WC run on hexagonal strontium disilicide (P6/mmm, no. 191) (remark: doubtful) finished: near-Fermi-level density of states (DOS, window half-width ≈ 0.2 eV) = 0.549 states/eV per atom
DFT (LDA) run on NbNiSi (F-43m), at 1.5 GPa finished: near-Fermi-level density of states (DOS, window half-width ≈ 0.2 eV) = 0.890 states/eV per atom, average vF = 3.258 10⁵ m/s
DFT-r2SCAN run on rhombohedral Sn2C3 (R3m, no. 160) finished: near-Fermi-level density of states (DOS, window half-width ≈ 0.2 eV) = 0.191 states/eV per atom
DFT (LDA) run on tetragonal NbRu2Al (P4/mmm, no. 123) finished: near-Fermi-level density of states (DOS, window half-width ≈ 0.2 eV) = 0.308 states/eV per atom, average vF = 4.516 10⁵ m/s, modulus of rigidity (Hill average) = 120.0 GPa, aggregate Young's modulus Y (VRH) = 310.6 GPa, single-crystal elastic constant C11 = 409.1 GPa, single-crystal elastic constant C12 = 171.3 GPa